compound & space group & case & functional & remark & result \\
\hline
hexagonal CaYPd4Al2 intermetallic & No. 187 & (11-20) surface, 8.6 Å slab & r2SCAN+D3(BJ) & - & computed electronic band gap 0.00 eV \\
tetragonal ordered In0.75Al0.25P & No. 121 & neutral In vacancy (site 2 of 2), 32-atom simulation cell & HSE06 & doubtful & net spin magnetic moment per cell 0.500 μB; max. atomic spin moment m_s 0.061 μB \\
tetragonal strontium rhodium cobalt silicide SrRhCoSi2 & No. 119 & - & HSE06 & doubtful: it includes the strain energy of another functional's geometry & ΔH_f -0.67 eV/atom \\
platinum tantalum selenide PtTa2Se6 & - & Mo replacing Ta in a sheet, 1 of 6 replaced & r2SCAN & doubtful & WF 5.06 eV \\
(110) tetragonal ordered Mg0.5Zn0.5Sc surface & No. 99 & 8.9 Å slab & r2SCAN & - & ⟨d_NN⟩ 2.872 angstrom; geometric slab thickness excluding atomic radii 6.651 angstrom; minimum atomic pair distance r_min 2.781 angstrom \\
orthorhombic Co2PtNi3 intermetallic & No. 38 & - & optPBE-vdW & - & N(E) within ~0.2 eV of E_F 1.184 states/eV per atom; spin polarization near E_F -73.07 %; max. atomic spin moment m_s 1.766 μB \\
orthorhombic calcium nickel indium antimonide Ca2Ni4InSb3 & No. 21 & Ba replacing Ca, 1 of 6 replaced & r2SCAN+SOC & - & N(E) within ~0.4 eV of E_F 0.546 states/eV per atom \\
cubic NbCo4Al intermetallic & No. 216 & Cd replacing Al, 1 of 4 replaced & optB86b-vdW & - & N(E) within ~0.4 eV of E_F 1.366 states/eV per atom; net spin magnetic moment per cell 0.012 μB; max. atomic spin moment m_s 0.001 μB \\
tetragonal BaAgSn intermetallic & No. 129 & (100) surface, 7.3 Å slab & HSE06 & doubtful & N(E) within ~0.2 eV of E_F 0.667 states/eV per atom \\
wurtzite zinc telluride & No. 186 & Fe replacing Zn, x_Fe = 12.5% & r2SCAN+rVV10 & - & net spin magnetic moment per cell 4 μB; max. atomic spin moment m_s 3.435 μB \\
(11-20) trigonal barium rhodium bismuth oxide BaRhBiO6 surface & No. 149 & 5.4 Å slab & r2SCAN & - & CBM depth below vacuum 5.74 eV \\
Ta2Ru & P4/mmm & - & PET-OMAD-S (machine-learned potential) & - & ΔH_f -0.26 eV/atom \\
rhombohedral CoPt2Al4 intermetallic & No. 166 & (0001) surface, 20.3 Å slab & HSE06 & doubtful: it includes the strain energy of another functional's geometry & E_surf 1.53 J/m^2 \\
HfAsP & P4/nmm & Sc substituting for Hf, 1 in 8 & optB88-vdW & - & N(E) within ~0.4 eV of E_F 0.328 states/eV per atom \\
tetragonal Al2SSe2 & No. 109 & P replacing S, 1 of 6 replaced & r2SCAN+rVV10 & - & net spin magnetic moment per cell 1 μB; max. atomic spin moment m_s 0.460 μB \\
monoclinic magnesium zinc molybdenum oxide MgZn3Mo4O16 & No. 5 & - & PET-OMAD-S (machine-learned potential) & - & aggregate shear-wave velocity V_S 2.446 km s⁻¹; elastic-constant Debye temperature T_D 372.0 K \\